rev-vdW-DF2//r2SCAN+rVV10 gives SiMe2(NMe2)2 adsorbed on amorphous SiO2 with 4.1 Si-CH3 per nm² (molecular adsorption, coverage 0.69 nm⁻²) (remark: not checked against measurements; one small patch, and a learned potential made the glass) an adsorbate binding energy Eb (more negative = stronger binding) of -0.59 eV.